* gaseous InMe2(OAc)⁺, doublet, cation of: (acetato)dimethylindium: ωB97X-D3(BJ) O-In-O angle 62 degrees